Simulation summary

LaFeCo [Imma, orthorhombic] / the RPA on formation and cohesion (on r2SCAN's orbitals) (remark: from ferromagnetic hcp Co) / RPA energy of formation ΔEf: 0.091 eV per atom
In₂As₂Te₅ [P3̄m1, trigonal] / the RPA on formation and cohesion (on r2SCAN's orbitals) (remark: from fcc In) / RPA energy of formation ΔEf: -0.104 eV per atom